First-principles data

- InAlN2 (space group Pmn21): SCAN electron effective mass m* 0.20 mₑ